DFT results

Q: What does r2SCAN meta-GGA give for Sb substituting for Sn (next to 4 Ge) in Sn2Si4CGe5 in R3 (25% Sb)?
A: The electronic density of states near the Fermi level (within about 0.4 eV) is 0.233 states/eV per atom.

Task: estimate the r2SCAN meta-GGA result for a neutral Ga self-interstitial in YGa₆ in No. 125 (simulation box of 28 atoms).
Answer: electronic density of states near the Fermi level (within about 0.4 eV) 0.226 states/eV per atom

Q: What does OFR2 give for a neutral interstitial H atom in Au₄Cu in No. 12 (simulation box of 30 atoms)?
A: The electronic density of states near the Fermi level (within about 0.4 eV) is 0.278 states/eV per atom.

Q: What does DFT-LDA give for CuCo3Ni2S8 in R3m?
A: The electronic density of states near the Fermi level (within about 0.4 eV) is 0.534 states/eV per atom.

Q: What does r2SCAN+SOC give for a neutral Rh antisite on the P site in La₃Rh₉P₂ in No. 164 (simulation box of 28 atoms)?
A: The electronic density of states near the Fermi level (within about 0.4 eV) is 0.815 states/eV per atom.

Q: What does vdW-DF give for a neutral B interstitial in Hf2ZrAgN in P4/mmm (30-atom cell)?
A: The electronic density of states near the Fermi level (within about 0.4 eV) is 0.517 states/eV per atom.

Q: What does HSE06 hybrid DFT give for L12-ordered CoPt₃?
A: The electronic density of states near the Fermi level (within about 0.4 eV) is 0.549 states/eV per atom, the spin polarization ratio near the Fermi energy is -1.87 % and the largest atomic spin magnetic moment is 2.508 μ_B.
In experiments on CoPt3 (Pm-3m), the ordered moment is 1.64 μB (L1_2 ordered, for Co, bulk, chemically ordered, polarized neutron scattering).

Task: estimate the HSE06 hybrid DFT result for substitutional Co on the Ni site (site 1 of 2) in Hf₂TiPd₂Ni₂Sb₄ in No. 1 (sublattice concentration 1/6).
Answer: electronic density of states near the Fermi level (within about 0.4 eV) 0.205 states/eV per atom

Q: What does DFT (PBEsol) give for substitutional Pb on the W site (site 2 of 2) in Ti₃Nb₂W₂N₇ in No. 156 (x_Pb = 12.5%)?
A: The electronic density of states near the Fermi level (within about 0.4 eV) is 0.402 states/eV per atom.

Q: What does HSE06 hybrid DFT give for substitutional Zr on the La site in LaAg₃Zn₂ in No. 194 (sublattice concentration 1/6)?
A: The electronic density of states near the Fermi level (within about 0.4 eV) is 0.401 states/eV per atom.

Q: What does r2SCAN+SOC give for a neutral missing vanadium atom (next to 1 S and 5 Se) in WVS₂Se₂ in No. 1 (simulation box of 24 atoms)?
A: The electronic density of states near the Fermi level (within about 0.4 eV) is 0.357 states/eV per atom.

Task: estimate the r2SCAN meta-GGA result for Ge substituting for Co in CoSn2 in I4/mcm (1 in 8).
Answer: electronic density of states near the Fermi level (within about 0.4 eV) 0.512 states/eV per atom